First-principles data

## monoclinic Cr1 Na1 P2 S6 [P21/c]
HSE06 results
theoretical E_g: 2.9 eV